First-principles data

As2 Ga4 In1 P3(11-20) surface (R3m), 6.0 Å film; MACE-MPA-0 (machine-learned potential); surface energy γ 0.60 J/m^2